Computed values

r²SCAN+rVV10//rev-vdW-DF2 gives the H-transfer step from adsorbed CH$_2$CHC(C)O to the Ru(10-15) surface, CH$_2$CHC(C)O* → CHCHC(C)O* + H* (remark: the same calculation in rev-vdW-DF2 missed its lab check) an activation energy from the adsorbed reactant of 0.97 eV.
optB88-vdW//rev-vdW-DF2 predicts that Si$_2$H$_6$* → 2 SiH$_3$* on Cl-precovered Rh(111) (4.0 Cl/nm²) (1.01 nm² surface supercell) (remark: the same calculation in rev-vdW-DF2 missed its lab check on clean surfaces' barriers; it may split as it lands; the path may rise further; only an estimate, as no saddle converged; further bonds break past the saddle) has an activation energy from the adsorbed reactant of 0.04 eV.
RPBE//rev-vdW-DF2 gives formation of cyclo[C(CHCH)CHCHCHCHCH]* and H* from cyclo[C(CHCH$_2$)CHCHCHCHCH]* on the Mo(110) facet an activation energy from the adsorbed reactant of 0.66 eV and a TS energy vs. gas-phase reactant of -1.22 eV.
RPBE//rev-vdW-DF2 gives nitrogen loss from adsorbed CH$_3$C(CH$_2$)(CH$_3$)N (CH$_3$C(CH$_2$)(CH$_3$)N* → CH$_3$C(CH$_2$)CH$_3$* + N*) on the Mo/Si-terminated (110) slab of tetragonal MoSi$_2$ an activation energy from the adsorbed reactant of 0.57 eV.
RPBE//rev-vdW-DF2 predicts that the reaction Ti(N(CH3)2)Cl2* → TiCl2* + N(CH3)2* on Si/Ti-terminated C54-TiSi2(131) (axes a < b < c) has an activation energy from the adsorbed reactant of 1.25 eV.
r²SCAN+rVV10//rev-vdW-DF2 gives the reaction Zn(Me-amd)(C2H5)* → Zn(Me-amd)* + C2H5* on Ir(111) (Me-amd: N,N'-dimethylacetamidinate) (remark: the same calculation in rev-vdW-DF2 missed its lab check; an earlier saddle may be higher) an activation energy from the adsorbed reactant of 0.21 eV and a TS energy vs. gas-phase reactant of -3.41 eV.